Formula  Case  Functional  Remark  Result
amorphous Ga-Zn oxide (Ga:Zn = 2:1)  Ga atom (bonded to 5 O; 3.51 Å from the defect) at an O vacancy holding one H (charge -1; as H on metal; the missing O was bonded to 2 Ga and 1 Zn; nearest metals Ga at 1.6 Å, Zn at 1.8 Å, Ga at 3.1 Å, Zn at 3.4 Å and Ga at 3.5 Å)  HSE06 on r2SCAN geometries  such values missed their lab check; a learned potential made the glass; metals trap two of the electrons  gallium-71 quadrupolar coupling C_Q -15.5 MHz
amorphous In-Ga-O with In:Ga = 1:5  Ga atom (bonded to 4 O; 3.73 Å from the defect) at an O vacancy with one H 4.1 Å away (charge +1; as H on metal; the missing O was bonded to 3 Ga; the metals nearest to the vacant site are Ga at 2.2 Å, Ga at 2.6 Å, Ga at 2.9 Å, Ga at 3.1 Å and Ga at 3.1 Å)  HSE06 on r2SCAN geometries  such values missed their lab check; a learned potential made the glass  gallium-71 quadrupolar coupling C_Q -18.9 MHz
amorphous Ga-Zn-O with Ga:Zn = 5:1  Ga atom (bonded to 5 O; 3.78 Å from the defect) at an O vacancy (charge 0; the missing O was bonded to 2 Ga and 1 Zn; nearest metals Ga at 1.6 Å, Ga at 1.7 Å, Zn at 2.6 Å, Ga at 3.0 Å and Ga at 3.3 Å)  HSE06 on r2SCAN geometries  such values missed their lab check; a learned potential made the glass  gallium-71 quadrupolar coupling C_Q 19.5 MHz
non-crystalline Ga2O3  Ga atom (bonded to 4 O; 2.66 Å from the defect) at an O vacancy holding one H (charge +1; as H on metal; the missing O was bonded to 3 Ga; nearest metals Ga at 1.9 Å, Ga at 2.2 Å, Ga at 2.6 Å, Ga at 2.7 Å and Ga at 2.9 Å)  DFT-r2SCAN  such values missed their lab check; a learned potential made the glass  gallium-71 quadrupolar coupling C_Q 9.4 MHz; η (EFG) 0.45